Simulation summary

Calculations on the reaction BuSH → SBu* + H* (by S-H scission, opening one of the surface's Si-O bonds; BuSH = butanethiol) on amorphous SiO2 with 4.1 Si-CH3 groups/nm² (1.45 nm² supercell, gas pressure 10 Pa) with transition-state theory on ωB97M-V//r²SCAN+rVV10 (remark: r2SCAN+rVV10 missed its lab check on sticking probabilities; may include the release of crowding strain; one patch of a glass that a learned potential made; the slab may have a lower form) yield an Arrhenius activation energy of the reaction from the adsorbed state at 250 °C of 1.37 eV, a lg(k/s⁻¹) for the reaction starting from the adsorbed state, 250 °C of -1.5, a lg(k_rev/s⁻¹), T = 250 °C of 4.3 and a log10 of the forward rate per site in s⁻¹ at 250 °C, ignoring the reverse reaction of -8.8.

Calculations on the reaction Hf(NMe2)4 → C8H23HfN4* + H* (by C-H scission; Hf(NMe2)4 = tetrakis(dimethylamido)hafnium) at a full inhibitor layer of benzenethiol (bound by PhSH → C6H5* + S* + ½ H2; 2.0 per nm²) on clean (110) surface of tungsten (1.48 nm² supercell, gas pressure 10 Pa) with transition-state theory on rev-vdW-DF2//r²SCAN+rVV10 (remark: not checked against measurements; an unconfirmed saddle; with estimated vibrations) yield an Arrhenius activation energy of the reaction from the adsorbed state at 250 °C of 0.41 eV, a lg(k/s⁻¹) for the reaction starting from the adsorbed state, 250 °C of 4.5 and a log10 of the reaction probability at 250 °C of -7.4.

Calculations on the reaction WF6 → WF5* + F* at a full inhibitor layer of acetic acid (bound by AcOH → C2H3O2* + ½ H2; 5.6 per nm²) on pristine TiN(100) (1.78 nm² supercell, gas pressure 10 Pa) with transition-state theory on rev-vdW-DF2//r²SCAN+rVV10 (remark: not checked against measurements; from a constrained structure, not a true saddle; its electronic state is in doubt; other bonds change too; the adsorbed precursor is ionized, so this holds only at about one per cell; the inhibitors move aside, over an unknown barrier; with estimated vibrations) yield an Arrhenius activation energy of the reaction from the adsorbed state at 400 °C of 1.02 eV, a lg(k/s⁻¹) for the reaction starting from the adsorbed state, 400 °C of 3.3 and a log10 of the forward rate per site in s⁻¹ at 400 °C, ignoring the reverse reaction of -3.1.

With transition-state theory on rev-vdW-DF2//r²SCAN+rVV10, we obtain for the reaction O-H* + MoO2Cl2 → O-MoO2Cl* + HCl at a full inhibitor layer of bis(dimethylamino)dimethylsilane (bound by SiMe2(NMe2)2 + H* → SiC4H12N* + C2H7N; 2.0 per nm²) on OH-terminated amorphous TiO2 (4.1 OH nm⁻²) (1.46 nm² supercell, gas pressure 10 Pa) (remark: not checked against measurements; one patch of a glass that a learned potential made; with estimated vibrations) an Arrhenius activation energy of the reaction from the adsorbed state at 400 °C of 1.11 eV, a lg(k/s⁻¹) for the reaction starting from the adsorbed state, 400 °C of 4.9, a lg(k_rev/s⁻¹), T = 400 °C of 10.2 and a log10 of the reaction probability at 400 °C of -5.6.

With transition-state theory on HSE06-D3(BJ)//r²SCAN+rVV10, we obtain for the reaction N-H* + TaCl5 → N-TaCl4* + HCl on amorphous Si3N4, surface groups: 4.3 NH2/nm² + 4.3 NH/nm² (1.16 nm² supercell, gas pressure 10 Pa) (remark: r2SCAN+rVV10 missed its lab check on sticking probabilities; includes a surface proton's move; its edge-sharing tetrahedra may be unusually reactive; one patch of a glass that a learned potential made; the slab has a lower form) an Arrhenius activation energy of the reaction from the adsorbed state at 250 °C of 0.98 eV and a lg(k/s⁻¹) for the reaction starting from the adsorbed state, 250 °C of 3.4.

Calculations on the reaction Ru(EtCp)2 → C14H17Ru* + H* (by C-H scission; Ru(EtCp)2 = bis(ethylcyclopentadienyl)ruthenium) at a full inhibitor layer of ethanol (bound by EtOH → C2H5O* + ½ H2; 5.9 per nm²) on bare Mo(110) (1.54 nm² cell, gas at 10 Pa) with transition-state theory on rev-vdW-DF2//r²SCAN+rVV10 (remark: not checked against measurements; an unconfirmed saddle; with estimated vibrations) yield an Arrhenius activation energy of the reaction from the adsorbed state at 250 °C of 1.11 eV, a lg(k/s⁻¹) for the reaction starting from the adsorbed state, 250 °C of 2.2, a lg(k_rev/s⁻¹), T = 250 °C of 4.1 and a log10 of the reaction probability at 250 °C of -11.4.

Calculations on the reaction [C2F3O2]* + HfCl4 → Cl* + [C2F3O2]HfCl3* at a full inhibitor layer of CF3COOH (bound by CF3COOH → C2O2F3* + ½ H2; 6.1 per nm²) on bare Cu(111) (1.48 nm² cell, gas at 10 Pa) with transition-state theory on r²SCAN+rVV10 (remark: not checked against measurements; from a constrained structure, not a true saddle; the top may be a constrained point on the way into the layer; with estimated vibrations) yield an Arrhenius activation energy of the reaction from the adsorbed state at 250 °C of 1.55 eV, a base-10 logarithm of the Arrhenius A factor for reaction from the adsorbed precursor state in s⁻¹ at 250 °C of 13.1, a lg(k/s⁻¹) for the reaction starting from the adsorbed state, 250 °C of -1.9 and a log10 of the reaction probability at 250 °C of -15.7.

Calculations on the reaction MoCl5 → MoCl4* + Cl* at a full inhibitor layer of iodoethane (bound by EtI + H* → C2H5* + HI; 4.5 per nm²), less one molecule per cell, on OH-terminated amorphous Al2O3 (7.2 OH nm⁻²) (1.11 nm² supercell, gas pressure 10 Pa) with transition-state theory on rev-vdW-DF2//r²SCAN+rVV10 (remark: not checked against measurements; a higher saddle may lie on the way; an unconfirmed saddle; one patch of a glass that a learned potential made; the slab has a lower form; with estimated vibrations) yield an Arrhenius activation energy of the reaction from the adsorbed state at 400 °C of 0.45 eV, a lg(k/s⁻¹) for the reaction starting from the adsorbed state, 400 °C of 8.6 and a log10 of the forward rate per site in s⁻¹ at 400 °C, ignoring the reverse reaction of -0.3.

Calculations on the reaction [C2H3O2]* + HfCl4 → Cl* + [C2H3O2]HfCl3* at a full inhibitor layer of acetic acid (bound by AcOH → C2H3O2* + ½ H2; 7.6 per nm²), less one molecule per cell, on clean (0001) surface of ruthenium (1.57 nm² supercell, gas pressure 10 Pa) with transition-state theory on rev-vdW-DF2//r²SCAN+rVV10 (remark: not checked against measurements; a higher saddle may lie on the way; with estimated vibrations) yield an Arrhenius activation energy of the reaction from the adsorbed state at 250 °C of 0.59 eV, a lg(k/s⁻¹) for the reaction starting from the adsorbed state, 250 °C of 7.5, a lg(k_rev/s⁻¹), T = 250 °C of 1.3 and a log10 of the forward rate per site in s⁻¹ at 250 °C, ignoring the reverse reaction of 1.3.

With transition-state theory on HSE06-D3(BJ)//r²SCAN+rVV10, we obtain for the reaction C3H7Cl2OSi* + H2O → C3H8Cl2OSi + OH* at a full inhibitor layer of trichloro(propyl)silane (bound by Si(nPr)Cl3 + H* → SiC3H7Cl2* + HCl; 2.5 per nm²) on amorphous HfO2 with 6.7 OH per nm² (1.19 nm² cell, gas at 10 Pa) (remark: r2SCAN+rVV10 missed its lab check on layers' densities and losses; one patch of a glass that a learned potential made) an Arrhenius activation energy of the reaction from the adsorbed state at 250 °C of 0.93 eV, a lg(k/s⁻¹) for the reaction starting from the adsorbed state, 250 °C of 2.7, a lg(k_rev/s⁻¹), T = 250 °C of 10.4, a k_B T² d ln k_des/dT for the gaseous product at 250 °C of 0.89 eV, a lg(k_des/s⁻¹) for gaseous product desorption, T = 250 °C of 10.1 and a log10 of the reaction probability at 250 °C of -8.1.